Calculations on AuIn₂SnBi in P3m1, trigonal (+3% biaxial strain in the (0001) plane, other dimensions held) with BLYP yield an electronic density of states near the Fermi level (within about 0.2 eV) of 0.453 states/eV per atom, an energy relative to the unstrained structure of 6.595 meV atom⁻¹ and a mean in-plane stress σ∥ (positive = tensile) of 1.075 GPa.